With ωB97X-D3(BJ), we obtain for gaseous Si(SiCl3)⁻ (triplet, anion of: (trichlorosilyl)silicon) a Hirshfeld charge on the central Si atom of -0.44 e, a Hirshfeld charge on the trichlorosilyl ligand of -0.56 e, a Hirshfeld spin population on the central Si atom of 1.57 and a Hirshfeld spin population on the trichlorosilyl ligand of 0.43. With harmonic transition-state theory on r²SCAN+rVV10//rev-vdW-DF2, we obtain for the elementary step CH2C(CH)O* + * → CHC(CH)O* + H* on Ru(10-15) (remark: the same calculation in rev-vdW-DF2 missed its lab check on barriers) a log10 of the forward rate constant in s⁻¹ (200 °C) of 5.7, a log10 of the forward rate constant in s⁻¹ (300 °C) of 7.0, a log10 of the forward rate constant in s⁻¹ (400 °C) of 7.9 and a log10 of the backward rate constant in s⁻¹ (300 °C, per site at unit coverages) of 6.3. With optB88-vdW//r²SCAN+rVV10, we obtain for bis(cyclopentadienyl)ruthenium adsorbed on a full inhibitor layer of butanethiol (bound by BuSH → C4H9S* + ½ H2; 5.6 per nm²) on clean (100) surface of TiN (1.78 nm² cell) (remark: not checked against measurements; the reference layer relaxed to a lower form) a molecular adsorption energy (negative if bound) of -0.58 eV. With rev-vdW-DF2 on r²SCAN+rVV10 geometries, we obtain for one Au atom on free-standing graphene with a six-atom hole (one ring) (remark: the same calculation in r2SCAN+rVV10 missed its lab check) a binding energy (at its deepest site, against the free atom, positive if bound) of 6.13 eV and an energy relative to an adatom on the pristine sheet (at its deepest site) of -5.76 eV. Calculations on the Σ53 (950)[001] symmetric tilt grain boundary in fcc Cu with DFT-r2SCAN yield a shortest Cu-Cu distance of 2.27 Å. With HISS, we obtain for nitrogen substituting for oxygen in amorphous indium gallium zinc oxide (In:Ga:Zn = 3:1:1) (at an O site originally bonded to Ga at 1.86 Å, Zn at 2.06 Å, In at 2.34 Å, In at 2.48 Å) (remark: a learned potential made the glass; not checked against measurements, and a related check on crystals missed; a single hole may be bound too weakly; one site in one model) an effective correlation energy U of -0.36 eV. Calculations on orthorhombic B2 Mo2 Os1 (space group Pnnm) (r2SCAN structure, axes c < a < b) with LAK + Boltzmann transport with a constant relaxation time (remark: the same calculation in r2SCAN missed its lab check on Hall coefficients for a constant mean free path) yield an ordinary weak-field Hall coefficient at 295 K (negative if electron-like) (field along a) of -1.81 ×10⁻¹⁰ m³/C, an ordinary weak-field Hall coefficient at 295 K (negative if electron-like) (field along b) of -0.755 ×10⁻¹⁰ m³/C, an ordinary weak-field Hall coefficient at 295 K (negative if electron-like) (field along c) of 1.55 ×10⁻¹⁰ m³/C and an ordinary weak-field Hall coefficient at 295 K (negative if electron-like) (averaged over directions) of -0.339 ×10⁻¹⁰ m³/C. With RPBE//r²SCAN+rVV10, we obtain for the reaction SiH3* → SiH2* + H* (decomposition of an adsorbed fragment; the group's H moves to a surface Si atom that is three or more bonds from its site, and its Si atom bonds to a surface Ge atom that is two bonds from its site) at the two atoms of one dimer (Si-SiH3 and Si-H) on otherwise clean Si0.5Ge0.5(001)-2×1, strained to the lattice of Si (−2.0%) (2.36 nm² cell) (remark: not checked against measurements; a state with two lone dangling bonds may have a lower, spin-polarized form; one random arrangement of the alloy; the reference surface relaxed to a lower form) a reaction energy of 0.27 eV. Calculations on the reaction O-H* + P(NMe2)3 → O-P(NMe2)2* + HNMe2 (first ligand exchange) on hydroxylated α-cristobalite SiO2(101) with 4.9 single silanols per nm² (1.63 nm² cell) with ωB97M-V//r²SCAN+rVV10 with a CCSD(T) cluster correction (remark: not checked against measurements) yield an adsorption energy before reaction (negative if bound) of -0.93 eV, a reaction energy (from the separated reactants to the separated products) of -0.85 eV, a reaction energy (from the separated reactants to the adsorbed products, before desorption) of -1.04 eV and a desorption energy of the gaseous product of 0.19 eV. Calculations on a free-standing (011) slab of polar orthorhombic (Pca21) Hf0.5Zr0.5O2 with 6 cation layers (polar axis c, Hf and Zr in alternate planes, 1×2 cell, with 1 × (O²⁻ added on the positive face and O²⁻ taken off on the negative face) per 75 Å² cell) with HSE06 on r²SCAN+rVV10 geometries (remark: not checked against measurements) yield a surface energy (mean of both faces) of 1.5 J/m2, an energy relative to the bulk monoclinic (P21/c) phase of 652.0 meV per cation, an energy of the crystal that it was cut from relative to the bulk monoclinic (P21/c) phase of 66.5 meV per cation, an energy change from the bare film (per pair of charges put on the faces, negative if favorable) of -2.081 eV, a vacuum level at the polarization's positive face minus that at its negative face of 0.31 eV and a change in ionisation energy from the bare film (from the bulk band edge, mean of both faces) of -0.67 eV. Calculations on a neutral P atom on As's site in c(4×4)β reconstruction of clean GaAs(001) (1.28 nm² cell) with r²SCAN+rVV10 yield a mean length of the P atom's bonds to the host (in the top atomic layer) of 2.40 Å, a mean length of the P atom's bonds to the host (in the second atomic layer (a fourfold site next to two anions)) of 2.41 Å, a mean length of the P atom's bonds to the host (in the second atomic layer (a threefold site next to one anion)) of 2.36 Å, a mean length of the P atom's bonds to the host (in the fourth atomic layer) of 2.34 Å, a mean length of the P atom's bonds to the host (in the sixth atomic layer) of 2.38 Å and a mean length of the P atom's bonds to the host (in the eighth atomic layer) of 2.38 Å. With a collision-limit estimate on CCSD(T)//PBE0-D3(BJ), we obtain for the gas-phase reaction Ti(SiCl3)Cl3 → TiCl3 + SiCl3 (remark: not checked against measurements) a log10 of an upper bound on the high-pressure rate constant in s⁻¹ (200 °C) of -0.4, a log10 of an upper bound on the high-pressure rate constant in s⁻¹ (300 °C) of 3.1 and a log10 of an upper bound on the high-pressure rate constant in s⁻¹ (400 °C) of 5.6. With PBE0-D3(BJ)/SMD//B3LYP-D4 with no outer waters, we obtain for the aqueous conversion of [Bi(HO2)(OH)(H2O)3]⁺ (roughly square pyramidal, singlet, ligand bound by 1 O, protonated at O) to [Bi(HO2)(OH)(H2O)2]⁺ (seesaw, singlet, ligand bound by 1 O, protonated at O) (balanced by liquid water; ligand, in any protonation state: peroxide) (remark: not checked against measurements) a standard Gibbs energy change at 25 °C of -8.0 kJ/mol. With HSE06-D3(BJ)//r²SCAN+rVV10, we obtain for the etch step (*N)3SiF + F2(g) → (*N)2SiF2 + *NF (F2 breaking the Si-N back bond) on amorphous Si3N4 surface with 4.3 F/nm² and 4.3 NH/nm² (at the Si that starts bonded to F at 1.58, N at 1.73, N at 1.77 and N at 1.80 Å, whose 1.80 Å bond breaks, 1.16 nm² cell) (remark: its edge-sharing tetrahedra may be unusually reactive; one patch of a glass that a learned potential made; one site of one small amorphous model; the surface is metastable, as it has a lower form) a theoretical gap of the thin slab with its surface states (after the step, with any gaseous product gone) of 4.81 eV, a highest occupied level of the slab (after the step, with any gaseous product gone, relative to vacuum) of -7.11 eV and a lowest unoccupied level of the slab (after the step, with any gaseous product gone, relative to vacuum) of -2.31 eV. With DFT-PBEsol, we obtain for polar orthorhombic (Pca21) HfO2 with Sr on 3.12% of the cation sites and compensating vacancies on 1.56% of the O sites (stress-free, one quasi-random Hf31SrO63 cell, single domain, axis 1 the long one and 3 along the polarization as counted from fluorite) (remark: not checked against measurements) an elastic constant C44 of 87 GPa, an elastic constant C55 of 84 GPa and an elastic constant C66 of 120 GPa. With PBEsol on HSE06 geometries, we obtain for a complex of P at the Si position and a vacant Si site (P_Si–Va_Si) in 4H-SiC (4H polytype, charge 0, spin 3/2, on the hexagonal site of Si and the quasi-cubic site of Si, about Cs symmetry, nucleus: Si with 4 C at 1.83 to 1.92 Å, 4.92 Å from the atom with the most spin, mean of 2 alike) (remark: the isotropic part lacks core polarization) an isotropic ²⁹Si hyperfine coupling a of 6.75 MHz and an axial ²⁹Si hyperfine coupling b (A∥ = a + 2b) of 0.05 MHz.